Simulation summary

1. aqueous conversion of [Mn(NO3)2(H2O)4] (pentagonal bipyramidal, sextet, ligand bound by 3 O) to [Mn(NO3)2(H2O)3] (pentagonal bipyramidal, sextet, ligand bound by 4 O), balanced by liquid water; ligand, in any protonation state: nitrate: LC-ωPBE-D3(BJ)/SMD//B3LYP-D4 with no outer waters (remark: not checked against measurements) ΔG° at 25 °C -7.6 kJ mol⁻¹
2. aqueous conversion of [Ca(C3H3O4)(H2O)6]⁺ (dodecahedral, singlet, ligand bound by 2 carboxyl O, protonated at carboxyl O) to [Ca(C3H3O4)(H2O)7]⁺ (dodecahedral, singlet, ligand bound by 1 carboxyl O, protonated at carboxyl O), balanced by liquid water; ligand, in any protonation state: malonate: ωB97M-V/SMD//B3LYP-D4 with no outer waters (remark: not checked against measurements) ΔG° at 25 °C 28.7 kJ mol⁻¹
3. aqueous conversion of [Rh(C3H2O4)(H2O)4]⁺ (octahedral, singlet, ligand bound by 2 carboxyl O) to [Rh(C3H3O4)(OH)(H2O)4]⁺ (octahedral, singlet, ligand bound by 1 carboxyl O, protonated at carboxyl O), balanced by liquid water; ligand, in any protonation state: malonate: PBE0-D3(BJ)/SMD//B3LYP-D4 with no outer waters (remark: not checked against measurements) ΔG° at 25 °C 24.2 kJ mol⁻¹
4. aqueous conversion of [Sn(C6H4O7)(H2O)]²⁻ (distorted seesaw, singlet, ligand bound by 1 alcohol O and 2 carboxyl O) to [Sn(C6H4O7)(H2O)]²⁻ (trigonal pyramidal, singlet, ligand bound by 1 alcohol O and 1 carboxyl O), ligand, in any protonation state: citrate: PBE0-D3(BJ)/SMD//B3LYP-D4 with no outer waters (remark: not checked against measurements) ΔG° at 25 °C 28.3 kJ mol⁻¹
5. aqueous conversion of [Sn(HPO4)(OH)3(H2O)2]⁻ (octahedral, singlet, ligand bound by 1 phosphoryl O, protonated at phosphoryl O) to [Sn(H2PO4)(OH)4(H2O)]⁻ (octahedral, singlet, ligand bound by 1 phosphoryl O, protonated at phosphoryl O ×2), balanced by liquid water; ligand, in any protonation state: phosphate: r2SCAN-D4/SMD//B3LYP-D4 with no outer waters (remark: not checked against measurements) ΔG° at 25 °C -1.8 kJ mol⁻¹
6. aqueous conversion of [GeF(H2O)2]⁺ (trigonal pyramidal, singlet) to [GeF(H2O)4]⁺ (square pyramidal, singlet), H₂O(l) used to balance the equation: ωB97M-V/SMD//B3LYP-D4 with no outer waters (remark: not checked against measurements) ΔG° at 25 °C 20.3 kJ mol⁻¹
7. aqueous conversion of [Ce(C6H4O2)2(OH)(H2O)]²⁻ (roughly trigonal prismatic, doublet, ligand bound by 4 phenolic O) to [Ce(C6H4O2)2(OH)(H2O)2]²⁻ (octahedral, doublet, ligand bound by 3 phenolic O), balanced by liquid water; ligand, in any protonation state: catecholate: LC-ωPBE-D3(BJ)/SMD//B3LYP-D4 with no outer waters (remark: not checked against measurements) ΔG° at 25 °C 16.9 kJ mol⁻¹
8. the aqueous conversion of [Mo(C6H4O2)(OH)2(H2O)2] (distorted octahedral, triplet, ligand bound by 2 phenolic O) to [MoO(C6H4O2)(H2O)2] (square pyramidal, singlet, ligand bound by 2 phenolic O), balanced by liquid water; ligand, in any protonation state: catecholate: PBE0-D3(BJ)/SMD//B3LYP-D4 with no outer waters (remark: not checked against measurements) ΔG° at 25 °C 24.0 kJ mol⁻¹